SrSmCrRuO6 in P21 / DFT (r2SCAN) / degree of spin polarisation of a current flowing in the best direction: 0.00 % / maximal altermagnetic spin-splitting energy: 0.00 eV / mean altermagnetic spin-splitting energy ⟨ΔE⟩: 0.000 eV / altermagnetic (AM) stabilisation energy ΔE = min(E$_{non}$-AM) − min(E$_{AM}$): -64.7 meV per magnetic atom
CuMnO$_{2}$ in C2/c / r²SCAN+U (remark: not an altermagnet) / degree of spin polarisation of a current flowing in the best direction: 0.00 % / maximal altermagnetic spin-splitting energy: 0.00 eV / mean altermagnetic spin-splitting energy ⟨ΔE⟩: 0.000 eV
NbReCo in Imma / DFT (r2SCAN) / degree of spin polarisation of a current flowing in the best direction: 12 % / maximal altermagnetic spin-splitting energy: 0.74 eV / mean altermagnetic spin-splitting energy ⟨ΔE⟩: 0.172 eV / altermagnetic (AM) stabilisation energy ΔE = min(E$_{non}$-AM) − min(E$_{AM}$): 51.9 meV per magnetic atom
Li$_{5}$Cr$_{6}$O$_{12}$ in C2/c / r²SCAN+U / degree of spin polarisation of a current flowing in the best direction: 51 % / maximal altermagnetic spin-splitting energy: 0.26 eV / mean altermagnetic spin-splitting energy ⟨ΔE⟩: 0.041 eV / altermagnetic (AM) stabilisation energy ΔE = min(E$_{non}$-AM) − min(E$_{AM}$): 0.2 meV per magnetic atom
CoRuO$_{4}$ in I4$_{1}$md / r²SCAN+U (remark: not an altermagnet) / degree of spin polarisation of a current flowing in the best direction: 0.00 % / maximal altermagnetic spin-splitting energy: 0.00 eV / mean altermagnetic spin-splitting energy ⟨ΔE⟩: 0.000 eV
terbium iron silicide (TbFe4Si2) in Pnnm, orthorhombic / DFT (r2SCAN) / degree of spin polarisation of a current flowing in the best direction: 0.00 % / maximal altermagnetic spin-splitting energy: 0.00 eV / mean altermagnetic spin-splitting energy ⟨ΔE⟩: 0.000 eV / altermagnetic (AM) stabilisation energy ΔE = min(E$_{non}$-AM) − min(E$_{AM}$): -20.2 meV per magnetic atom
Mn(BF$_{4}$)$_{2}$ in Pnma / r²SCAN+U / degree of spin polarisation of a current flowing in the best direction: 0.00 % / maximal altermagnetic spin-splitting energy: 0.00 eV / mean altermagnetic spin-splitting energy ⟨ΔE⟩: 0.000 eV / altermagnetic (AM) stabilisation energy ΔE = min(E$_{non}$-AM) − min(E$_{AM}$): -0.2 meV per magnetic atom
CrO in P4$_{2}$/mmc / r²SCAN+U / degree of spin polarisation of a current flowing in the best direction: 0.00 % / maximal altermagnetic spin-splitting energy: 0.00 eV / mean altermagnetic spin-splitting energy ⟨ΔE⟩: 0.000 eV / altermagnetic (AM) stabilisation energy ΔE = min(E$_{non}$-AM) − min(E$_{AM}$): -226.0 meV per magnetic atom
rutile VO2 in P42/mnm / r²SCAN+U / degree of spin polarisation of a current flowing in the best direction: 0.00 % / maximal altermagnetic spin-splitting energy: 0.00 eV / mean altermagnetic spin-splitting energy ⟨ΔE⟩: 0.000 eV / altermagnetic (AM) stabilisation energy ΔE = min(E$_{non}$-AM) − min(E$_{AM}$): -24.7 meV per magnetic atom
VOF in Pmn2$_{1}$ / r²SCAN+U / degree of spin polarisation of a current flowing in the best direction: 0.00 % / maximal altermagnetic spin-splitting energy: 0.00 eV / mean altermagnetic spin-splitting energy ⟨ΔE⟩: 0.000 eV / altermagnetic (AM) stabilisation energy ΔE = min(E$_{non}$-AM) − min(E$_{AM}$): -103.9 meV per magnetic atom
ScMoO$_{2}$ in C2/c / r²SCAN+U (remark: not an altermagnet) / degree of spin polarisation of a current flowing in the best direction: 0.00 % / maximal altermagnetic spin-splitting energy: 0.00 eV / mean altermagnetic spin-splitting energy ⟨ΔE⟩: 0.000 eV
WCoB in Pnma / DFT (r2SCAN) (remark: not an altermagnet) / degree of spin polarisation of a current flowing in the best direction: 0.00 % / maximal altermagnetic spin-splitting energy: 0.00 eV / mean altermagnetic spin-splitting energy ⟨ΔE⟩: 0.000 eV
K2MoBr6 in P4/mnc / r²SCAN+U+rVV10 / degree of spin polarisation of a current flowing in the best direction: 0.00 % / maximal altermagnetic spin-splitting energy: 0.00 eV / mean altermagnetic spin-splitting energy ⟨ΔE⟩: 0.000 eV / altermagnetic (AM) stabilisation energy ΔE = min(E$_{non}$-AM) − min(E$_{AM}$): -0.3 meV per magnetic atom
Cs$_{3}$ReF$_{8}$ in I4/mmm / DFT (r2SCAN) (remark: not an altermagnet) / degree of spin polarisation of a current flowing in the best direction: 0.00 % / maximal altermagnetic spin-splitting energy: 0.00 eV / mean altermagnetic spin-splitting energy ⟨ΔE⟩: 0.000 eV
YCo in P6$_{3}$/mmc / DFT (r2SCAN) (remark: not an altermagnet) / degree of spin polarisation of a current flowing in the best direction: 0.00 % / maximal altermagnetic spin-splitting energy: 0.00 eV / mean altermagnetic spin-splitting energy ⟨ΔE⟩: 0.000 eV
CaYMn$_{2}$O$_{6}$ in Pmc2$_{1}$ / DFT (r2SCAN) (remark: not an altermagnet) / degree of spin polarisation of a current flowing in the best direction: 0.00 % / maximal altermagnetic spin-splitting energy: 0.00 eV / mean altermagnetic spin-splitting energy ⟨ΔE⟩: 0.000 eV
TaFe$_{2}$ in Fd$\bar{3}$m / DFT (r2SCAN) (remark: not an altermagnet) / degree of spin polarisation of a current flowing in the best direction: 0.00 % / maximal altermagnetic spin-splitting energy: 0.00 eV / mean altermagnetic spin-splitting energy ⟨ΔE⟩: 0.000 eV
infinite-layer SrCuO$_{2}$ in P4/mmm / r²SCAN+U (remark: not an altermagnet) / degree of spin polarisation of a current flowing in the best direction: 0.00 % / maximal altermagnetic spin-splitting energy: 0.00 eV / mean altermagnetic spin-splitting energy ⟨ΔE⟩: 0.000 eV
Lu$_{2}$CuO$_{4}$ in I4/mmm / r²SCAN+U (remark: not an altermagnet) / degree of spin polarisation of a current flowing in the best direction: 0.00 % / maximal altermagnetic spin-splitting energy: 0.00 eV / mean altermagnetic spin-splitting energy ⟨ΔE⟩: 0.000 eV